DFT results

At the PET-OMat-S (machine-learned potential) level, intermetallic Y3Pd2Cu (space group P4/mmm) shows a Voigt–Reuss–Hill shear modulus of 27.63 GPa, an E_Hill of 74.24 GPa, a C11 of 112.3 GPa, a C12 of 63.88 GPa, a C13 of 62.95 GPa and a C33 of 107.5 GPa.
According to PBEsol, Ca3Na3P2Sb (space group P-62m) has a m_h* (harmonic average over directions) of 0.383 m_e, a Voigt–Reuss–Hill shear modulus of 29.24 GPa, an E_Hill of 70.79 GPa, a C11 of 75.30 GPa and a C12 of 21.20 GPa.
According to r2SCAN, ordered In0.5Al0.5P (space group R3m) ((11-20) in-plane biaxial strain of +3%) has a lattice parameter a of 4.095 Å, a unit-cell edge length c of 40.71 Å, a ρ_calc of 3.518 g/cc, a nearest-neighbor distance averaged over all atoms of 2.462 Å, a shortest Al nearest-neighbour distance of 2.404 Å and a maximum first-shell bond length around aluminum of 2.496 Å.
According to MVS, intermetallic Ru3Zn (space group P-6m2) has a density of states within about 0.2 eV of the Fermi energy of 0.624 states/eV per atom and an average Fermi velocity of 4.910 10⁵ m/s.